DFT results

Within r2SCAN+rVV10, Sb0.49S0.32Ge0.19 glass (remark: a learned potential made the glass) is found to have a mass density ρ_m of 4.92 g/cm³.